compound, case, method, remark, lowest-energy charge state with the Fermi level at the Al₀.₂₅Ga₀.₇₅N valence band edge [e], charge state with the lowest formation energy for EF at the CBM of Al₀.₂₅Ga₀.₇₅N [e]
Ga on Si's site near the interface of SiO2 on the polar faces of Al0.25Ga0.75N, "6.0 Å into the amorphous SiO2 from interface 1, the metal face, (0001), of Al0.25Ga0.75N against SiO2, at a site bonded to 4 O", r2SCAN, one site in one model; shallow levels aren't counted; includes a wider rearrangement of the stack, 0.00, -1
a Si dangling bond (backed by three N) with P in place of the Si near the interface of Si3N4 on the polar faces of Al0.25Ga0.75N, "1.0 Å into the amorphous Si3N4 from interface 2, the N face, (000-1), of Al0.25Ga0.75N against Si3N4", HISS, one site in one model; shallow levels aren't counted; the defect moves or rebonds away from this site, 2, -2